{"formula": "Mg substitution for Si at the (011) TB in MnP-type NiSi", "case": "solute on the Si site 2.0 Å away from the interface plane, boundary area of 0.66 nm² per solute atom", "xc": "r2SCAN", "remark": "not checked against measurements", "solute segregation energy, referenced to a substitutional site in bulk NiSi (negative values favour segregation) [eV]": 0.18}
{"formula": "Cu on the Si site at the Pnma NiSi(010)/Ta-terminated WC-type TaN(0001) coincidence interface", "case": "solute on the most open Si site, one per 1.42 nm², 5:19 cell match, 7.4° rotation, TaN strain 3.5% and -3%", "xc": "r2SCAN", "remark": "not checked against measurements; an idealized interface, with no sites tried inside the TaN", "solute segregation energy, referenced to a substitutional site in bulk NiSi (negative values favour segregation) [eV]": -0.86}